Computed values

Task: estimate the r2SCAN ΔSCF on r2SCAN+rVV10 geometries result for a C atom (in C4H12GaN2; bonded to 3 H and N; one of 4 alike) of the adsorbed product of the step O-H* + Ga(NMe2)3 → O-Ga(NMe2)2* + HNMe2 on hydroxylated monoclinic HfO2(-111), with 2.3 terminal OH and 2.3 bridging OH per nm² (coverage 0.76 per nm²) (remark: its lab check passed, but had no case like this; the product may have lower forms).
Answer: C 1s binding energy (referenced to the vacuum level of the adsorbate-free surface, calibrated to one measured line) 290.50 eV

Q: What does r2SCAN ΔSCF on r2SCAN+rVV10 geometries give for a C atom (in a molecule with no bond to the surface; bonded to 3 H and C; one of 4 alike) of intact adsorbed Hf(NEtMe)4 on β-Si$_3$N$_4$(0001) slab terminated by 6.0 NH$_2$ and 6.0 NH per square nanometer of surface (at a coverage of 0.67/nm²) (remark: its lab check passed, but had no case like this)?
A: The C 1s binding energy (referenced to the vacuum level of the adsorbate-free surface, calibrated to one measured line) is 289.62 eV.

Q: What does HSE06 ΔSCF on r2SCAN+rVV10 geometries give for a C atom (in C4H12NO3Si; bonded to 2 H, N and C; one of 2 alike) of the adsorbed product of the step O-SiH2(NEt2)* + O3 → O-SiH(NEt2)(OOOH)* (earlier: SiH2(NEt2)2 binds at O-H and loses NEt2 as HNEt2) on SiO$_2$(101) (α-cristobalite, single SiOH: 4.9 nm⁻²) (at a coverage of 0.61/nm²) (remark: its lab check passed, but had no case like this; the product may have lower forms)?
A: The C 1s binding energy (referenced to the vacuum level of the adsorbate-free surface, calibrated to one measured line) is 291.21 eV.

Task: estimate the PBEsol ΔSCF on r2SCAN+rVV10 geometries result for a C atom (bonded to 3 C and Ru) of intact adsorbed Ru(EtCp)2 on pristine Cu(100) (at a coverage of 0.99/nm²) (remark: its lab check passed, but had no case like this; partly dissociated, with a bond stretched by over 18%).
Answer: C 1s core-level binding energy relative to E$_F$ (calibrated against one experimental peak) 284.98 eV

Q: What does PBEsol ΔSCF on r2SCAN+rVV10 geometries give for a C atom (in C7H20NSi, which has no bond to the surface; bonded to 3 H and C; 4.3 Å above the adsorbate-free surface's top heavy atom) of reacted SiMe3(NEt2) (turned into C7H20NSi (with H from the slab, with no bond to the surface)) on hydroxylated anatase TiO2(001), with 4.7 terminal OH per nm² (coverage 0.78 per nm²) (remark: its lab check passed, but had no case like this; the real surface's full reconstruction is left out; other products may be lower)?
A: The C 1s binding energy (referenced to the vacuum level of the adsorbate-free surface, calibrated to one measured line) is 291.63 eV.

Q: What does r2SCAN ΔSCF on r2SCAN+rVV10 geometries give for a C atom (in C2H4; bonded to 2 H and C, and to Si of the surface; one of 2 alike) of reacted C2H4 (inserted into a surface Si-Si bond) on F-terminated Si(100)-(2×1) (one F per dimer atom) (at a coverage of 0.85/nm²) (remark: other products may be lower)?
A: The C 1s binding energy (referenced to the vacuum level of the adsorbate-free surface, calibrated to one measured line) is 290.42 eV.

Q: What does r2SCAN ΔSCF on r2SCAN+rVV10 geometries give for a C atom (in CH3; bonded to 3 H, and to Al of the surface) of reacted GaMe3 (split into C2H6Ga (on O) and CH3 (on Al)) on clean amorphous Al$_2$O$_3$ surface (at a coverage of 0.90/nm²) (remark: its lab check passed, but had no case like this; one small patch, and a learned potential made the glass; other products may be lower)?
A: The C 1s binding energy (referenced to the vacuum level of the adsorbate-free surface, calibrated to one measured line) is 288.79 eV.

Q: What does HSE06 ΔSCF on r2SCAN+rVV10 geometries give for a C atom (bonded to 2 H, N and C; one of 3 alike) of intact adsorbed NEt3 on OH-terminated m-ZrO$_2$(-111) (4.5 bridging OH nm⁻²) (at a coverage of 0.75/nm²) (remark: its lab check passed, but had no case like this)?
A: The C 1s binding energy (referenced to the vacuum level of the adsorbate-free surface, calibrated to one measured line) is 290.42 eV.